[r²SCAN+U] K2ScCrO4 (P2/m): calculated density = 3.87 g/cm³, energy relative to the most stable decomposition products = 22 meV atom⁻¹
[DFT (PBE)] TiFe5Si4 (Immm): average volume per atom = 10.9 Å3/atom
[hybrid DFT (HSE06)] LiPrPtSn (F-43m) (remark: 4f levels left out): calculated Eg (direct) = 1.63 eV
[an optimally tuned hybrid (PBE-based)] rhombohedral LaGaO3 (R-3c): optimally tuned short-range exact-exchange fraction = 24.2 %, Wannier spread Ω of the orbital used for tuning = 1.52 Å²
[DFT (r2SCAN)] Li2ZnO2 (C2): average volume per atom = 9.8 Å3/atom
[r²SCAN+rVV10] Cs2CaSnCl6 (Fm-3m): magnetic moment per atom = 0.00 Bohr magnetons per atom
[r²SCAN+U] Li2Ni2TiO5 (Cm): E_form = -2.16 eV/atom
[diffusion Monte Carlo on cohesion (with LDA's fixed nodes)] RbIO3 (R3m): DMC cohesive energy = 2.99 eV/atom
[DFT (r2SCAN)] SrBe(CN2)2 (I-42d): calculated density = 2.99 g/cm³, energy relative to the most stable decomposition products = -3 meV atom⁻¹, cohesive energy per atom = 5.79 eV/atom
[r²SCAN+U] Li2Ni3Fe2O7 (Cm): largest local moment = 3.94 μB, net magnetization = 0.00 T, energy advantage of parallel spin alignment over the best alternative arrangement = -119 meV per magnetic atom
[r²SCAN+U] MnMo2O4 (R-3m): E_form = -1.98 eV/atom
[DFT (r2SCAN)] Y4Ag4O9 (Cm): average volume per atom = 15.5 Å3/atom
[DFT (PBE)] NdSBr (P2_1/c): calculated density = 4.86 g/cm³, energy relative to the most stable decomposition products = -19 meV atom⁻¹ [lab value: density 5.1 g/cm³ (monoclinic, X-ray density)]
[DFT (r2SCAN)] HBO2 (Pna2_1): E_form = -1.97 eV/atom [lab value: HBO2 (phase not stated): formation enthalpy -794.25 kJ/mol (298.15 K)]
[r²SCAN+U] FeVO(PO4) (C2/c): average volume per atom = 11.2 Å3/atom
[HSE06+D3] YI3 (P6_3/mmc): magnetic moment per atom = 0.00 Bohr magnetons per atom